Simulation summary

half-Heusler TiPtGe in F-43m / r2SCAN / average volume per atom: 17.5 A^3/atom
Co2GaGe in Fm-3m / r2SCAN / average volume per atom: 11.8 A^3/atom